DFT results

compound  system  theory  remark  ground-state q_Bader(Pd) [e]  atoms-in-molecules (AIM) charge on Pd with the core vacancy present and its charge counted [e]  difference between the highest and lowest initial-state Pd 3d5/2 shifts of like atoms [eV]
adsorbate-free Pd(111)  surface Pd atom (bonded to H and 9 Pd; level with the adsorbate-free surface's top heavy atom; one of 2 alike) beside reacted HCl (split into Cl (on Pd) and H (on Pd)), coverage 0.95 × 10¹⁴ cm⁻²  r2SCAN on r2SCAN+rVV10 geometries  other products may be lower  0.01  0.20  0.09